At the HSE06 ΔSCF on r²SCAN geometries level, an O atom (neighbours In at 2.11 Å (which has 6 O), In at 2.12 Å (4 O), In at 2.20 Å (5 O), In at 2.20 Å (6 O); 2.68 Å from the defect) at an O vacancy holding one H (charge +1; as H on metal; the missing O was bonded to 4 In; nearest metals In at 2.2 Å, In at 2.2 Å, In at 2.3 Å, In at 2.3 Å and In at 3.4 Å) in amorphous multicomponent oxide with In, Ga and Zn cations in a mole ratio of 10:1:1 (remark: not checked against measurements; a learned potential made the glass; without the cell's charged background, about 0.2 eV higher per unit of positive charge) shows a core-level O 1s binding-energy shift (relative to its element's mean in the defect-free film) of 0.21 eV.

At the DFT (LDA) level, polar orthorhombic (Pca21) HfO2 with Ca on 3.12% of the cation sites and compensating vacancies on 1.56% of the O sites ((001) film at -2% biaxial strain, one quasi-random Hf31CaO63 cell, single domain, axis 1 the long one and 3 along the polarization as counted from fluorite) (remark: not checked against measurements) shows a piezoelectric constant d33,f of a clamped film (along its normal) of -2.00 pm/V.

At the ωB97X-D3(BJ) level, gaseous SiMe2I⁺ (singlet, cation of: iododimethylsilicon) shows a Hirshfeld charge on the Si atom of 0.58 e, a Hirshfeld charge on each methyl ligand of 0.10 e and a Hirshfeld charge on the I atom of 0.21 e.

At the DFT-HSE06 level, Rh8Zn5B4 (Cmmm) (r2SCAN structure, axes c < a < b) shows a ballistic conductance per area (across the (111) plane) of 0.534 ×10¹⁵ S/m².

According to transition-state theory on r²SCAN+rVV10, the reaction O-H* + Si2Cl6 → O-SiCl3* + SiHCl3 on amorphous SiO$_2$ with 4.1 OH per 100 Å² of surface (1.45 nm² slab cell, gas phase at 10 Pa) (remark: this method missed its lab check on sticking probabilities; a lower path may exist; one patch of a glass that a learned potential made; the slab has a lower form; with estimated vibrations) has a log10 of the net rate per site in s⁻¹, ignoring competing reactions (150 °C) of -13.5, a log10 of the net rate per site in s⁻¹, ignoring competing reactions (250 °C) of -11.3, a log10 of the net rate per site in s⁻¹, ignoring competing reactions (350 °C) of -9.7 and a log10 of the net rate per site in s⁻¹, ignoring competing reactions (450 °C) of -8.6.

According to LAK on r²SCAN geometries, a Ga atom (neighbours O at 1.79, 1.86 and 1.93 Å; H at 1.63 Å; nearest metal Ga at 3.28 Å; 1.63 Å from the defect) at an O vacancy holding one H (charge 0; as H on metal; the missing O was bonded to 2 Ga and 1 Zn; nearest metals Zn at 1.8 Å, Ga at 1.9 Å, Ga at 1.9 Å, Zn at 3.2 Å and In at 3.3 Å) in amorphous InGaZnO4 (remark: a learned potential made the glass; it may ionize in a larger cell; this form is never the stable one in HSE06) has a net s spin on the atom (in its PAW sphere) of 0.004 electrons, a net p spin on the atom (in its PAW sphere) of 0.008 electrons and a net d spin on the atom (in its PAW sphere) of 0.004 electrons.

At the PBEsol ΔSCF on r²SCAN geometries level, the complex formed by a Cl dopant on an O site and a N dopant on an O site (ClO–NO) in corundum (Al$_2$O$_3$) (charge 0, atom: N with 4 Al at 1.83 to 1.92 Å, part of the defect) (remark: such values missed their lab check) shows a core-level N 1s binding-energy shift (relative to N on O's site at charge -1) of 0.59 eV.

At the DFT-r2SCAN level, ordered Zr$_{0.5}$Ti$_{0.5}$Te$_2$ (P2/m) (r²SCAN geometry, b < c < a setting) (remark: without dispersion, so weakly bound layers or chains may lie too far apart) shows a product ρλ of resistivity and mean free path (constant mean free path, from the conductivity's mean over directions) of 58.9 ×10⁻¹⁶ Ω m².